1. Cr1 F6 Zn1 in R$\bar{3}$, no. 148, uniaxial strain ε = -2.4% along [0001]: PBEsol lowest zone-center optical phonon frequency (negative if imaginary) 109.1 cm^-1
2. Cu1 In1 in P6$_{3}$/mmc, no. 194: r²SCAN lowest zone-center optical phonon frequency (negative if imaginary) 102.0 cm^-1
3. Ca2 Pb1 Sb2 in Immm, no. 71: MACE-MPA-0 (machine-learned potential) lowest zone-center optical phonon frequency (negative if imaginary) 47.12 cm^-1
4. Ca3As2 in P-3m1: PBEsol lowest zone-center optical phonon frequency (negative if imaginary) 105.3 cm^-1
5. Ag1 Na1 Po1 in P4/nmm, no. 129: PET-MAD-S 1.6 (machine-learned potential) lowest zone-center optical phonon frequency (negative if imaginary) 31.56 cm^-1
6. Ca1 F6 Pd1 in Fm$\bar{3}$m, no. 225: SevenNet-0 (machine-learned potential) lowest zone-center optical phonon frequency (negative if imaginary) -74.95 cm^-1
7. Al2 Sr1 Te4 in I422, no. 97, (001) plane strained biaxially by -0.75%: PBEsol lowest zone-center optical phonon frequency (negative if imaginary) 37.36 cm^-1, mean clamped-ion dielectric constant 8.184, orientationally averaged refractive index in the long-wavelength limit 2.861
8. Ti2Pt2GeSi in R3m: r²SCAN lowest zone-center optical phonon frequency (negative if imaginary) 60.48 cm^-1, mean clamped-ion dielectric constant 16.86, orientationally averaged refractive index in the long-wavelength limit 4.106